{"formula": "tetragonal ZnBe₅Pd₂Te₈", "sg": "P4̄m2, tetragonal", "case": "temperature: 300", "xc": "Boltzmann equation in PET-MAD, on a structure that the potential relaxed and DFT didn't", "MLIP-BTE ⟨κ_lat⟩ at 300 K [W/mK]": 12.35, "largest eigenvalue of the κ_l tensor at 300 K (MLIP + BTE) [W/mK]": 16.38, "Boltzmann-transport lattice thermal conductivity κ_l along the poorest-conducting direction at 300 K from a machine-learned force field [W/mK]": 4.30, "lattice thermal conductivity anisotropy ratio κ_max/κ_min at 300 K (BTE, machine-learned potential)": 3.81, "average lattice thermal conductivity without isotope scattering at 300 K from the Boltzmann transport equation with a machine-learned interatomic potential [W/mK]": 13.85, "mean frequency-normalised phonon linewidth at 300 K from MLIP-based Boltzmann transport [%]": 0.53}